First-principles data

PBEsol gives trigonal ordered Mg0.5Zn0.5O (P-3m1) (at 10 GPa) a frequency of the lowest Γ-point optical mode (negative values denote imaginary frequencies) of 91.46 cm-1, a mean phonon thermal conductivity κph at a temperature of 300 K of 10.14 W/mK, a κL (⊥ c, 300 K) of 11.55 W/mK, a c-axis lattice thermal conductivity at 300 K of 7.313 W/mK and a direction-averaged lattice contribution to the thermal conductivity at 300 K with every element isotopically pure of 10.43 W/mK. PBEsol gives monoclinic CdHg2S3 (cadmium mercury sulfide) (Cc) a frequency of the lowest Γ-point optical mode (negative values denote imaginary frequencies) of 24.94 cm-1. rVV10 predicts that trigonal SnBi4Se7 (tin bismuth selenide) (P-3m1) has a frequency of the lowest Γ-point optical mode (negative values denote imaginary frequencies) of 17.80 cm-1. PBEsol gives BaSrBeAs2 (Cmc21) a frequency of the lowest Γ-point optical mode (negative values denote imaginary frequencies) of 48.30 cm-1. PBEsol predicts that tetragonal Ba2Sc2O5 (barium scandium oxide) (P4/mmm) has a frequency of the lowest Γ-point optical mode (negative values denote imaginary frequencies) of 68.13 cm-1. LDA gives BiSbOS2 (P4/nmm) a frequency of the lowest Γ-point optical mode (negative values denote imaginary frequencies) of -114.7 cm-1. HSE06 gives L10 AuCu (P4/mmm) (-2.4% uniaxial strain along [001]) a frequency of the lowest Γ-point optical mode (negative values denote imaginary frequencies) of 137.6 cm-1. PBEsol gives triclinic Sc4GaB3O12 (P-1) a frequency of the lowest Γ-point optical mode (negative values denote imaginary frequencies) of -235.5 cm-1, an average high-frequency dielectric constant of 3.951 and a n∞ (orientational average) of 1.988. HSE06 gives ScLaSi2 (Amm2) a frequency of the lowest Γ-point optical mode (negative values denote imaginary frequencies) of 160.0 cm-1. PBEsol gives triclinic Cs2As2TeSSe4 (P1) a frequency of the lowest Γ-point optical mode (negative values denote imaginary frequencies) of 30.35 cm-1. HSEsol predicts that LaTaAs (P4/nmm) has a frequency of the lowest Γ-point optical mode (negative values denote imaginary frequencies) of 94.24 cm-1. PBEsol predicts that orthorhombic Cu-Ir compound CuIr3 (Cmmm) has a frequency of the lowest Γ-point optical mode (negative values denote imaginary frequencies) of 59.24 cm-1, an electron-phonon coupling constant λ of 0.794 and an electron mean free path λ (300 K) of 2.923 nm.